DFT results

Q: What does PBEsol give for Ni at the Σ17(410)[001] STGB in fcc Cu (A = 0.79 nm² per solute) (remark: the same calculation in r2SCAN missed its lab check)?
A: The segregation energy at the preferred site with respect to the substitutional position in bulk Cu (negative = exothermic) is 0.01 eV.